With a collision-limit estimate on CCSD(T)//PBE0-D3(BJ), we obtain for the gas-phase reaction SnMe3(NEtMe) → SnMe2(NEtMe) + Me (remark: not checked against measurements) an upper-bound log10 k(p→∞) at 200 °C, with k in s⁻¹ of -12.3, an upper-bound log10 k(p→∞) at 300 °C, with k in s⁻¹ of -6.9 and an upper-bound log10 k(p→∞) at 400 °C, with k in s⁻¹ of -3.2. With RPBE, we obtain for Si at the Σ11 (113)[1-10] symmetric tilt grain boundary in fcc Rh (one solute atom per 0.84 nm²) (remark: only its sign in r2SCAN was checked against measurements) a solute-induced change in the work of separation per solute atom in the Rice-Wang model, solute staying where cleavage leaves it (negative = embrittling) of -0.44 eV. With r2SCAN, we obtain for rhombohedral InGaZnO4 (R3m) with Mg substituting for 11.1% of the Zn (1.4×10²¹ dopants per cm³) (crystal with Ga and Zn in separate layers, periodic array of neutral dopants, at the undoped r2SCAN lattice, no spin-orbit coupling) (remark: not checked against measurements) a dopant scattering strength for electrons 1.51 eV from the band edge at scattering vector 0.73 Å⁻¹, as rms matrix element times cell volume of 16 eV Å³. With scalar-relativistic r²SCAN, we obtain for an isolated pair of neutral Mo and W atoms (lowest electronic state found, spin-unrestricted) a number of spin-up minus spin-down electrons with the atoms 1.5 Å apart of 0.00, a number of spin-up minus spin-down electrons with the atoms 1.6 Å apart of 0.00 and a number of spin-up minus spin-down electrons with the atoms 1.8 Å apart of 0.00.